Computed values

Compound	Case	Theory	Remark	Result
thermal ALD process for CoSi2 with CoCl2 as the first precursor and SiH2Cl2 as the second reactant on Co- and Si-co-terminated CoSi2(110)	doses: 10 Pa for 2 s then 100 Pa for 10 s, with 5 s purges	a mean-field microkinetic model on r²SCAN+rVV10//rev-vdW-DF2 (worse than guessing on published processes)	this model missed its lab check; growth may be false or begin too cold, as the functionals may put it too far downhill; growth from the precursor alone may be false; some by-products' volatility is assumed; saturation is unsure, as dense layers rebuild the surface; a dose's limit may be the assumed depth at some temperatures	T_min of the ALD window (scan range 50–400 °C) 200 °C; upper bound of the ALD temperature window, 50–400 °C scan 300 °C
Co on Co(0001) by thermal ALD, CpCo(CO)2 pulse, then O2 pulse, then CH3OH pulse	doses: 10 Pa for 2 s then 100 Pa for 10 s then 100 Pa for 10 s, with 5 s purges	a mean-field microkinetic model on rev-vdW-DF2 (worse than guessing on published processes)	this model missed its lab check; may miss an oxide, with no Hubbard U; the model has no sink for the precursor's carbon, so any that stays limits growth; saturation is unsure, as dense layers rebuild the surface; rests on which adsorbates are assumed to crowd each other; the precursor may go on decomposing, so the real window may end far lower; the film may be impure; near this end, the cycles swing, perhaps falsely, and their mean is taken	T_min of the ALD window (scan range 50–400 °C) 200 °C
thermal atomic layer deposition of Pt on Pt(111) from PtF6 and SiH4, with PtF6 dosed first	doses: 10 Pa for 2 s then 100 Pa for 10 s, with 5 s purges	a mean-field microkinetic model on optB88-vdW//rev-vdW-DF2 (worse than guessing on published processes)	this model missed its lab check; some by-products' volatility is assumed; saturation is unsure, as dense layers rebuild the surface; near this end, the outcome rests on a by-product's vapour pressure, which is very unsure	T_min of the ALD window (scan range 50–400 °C) 150 °C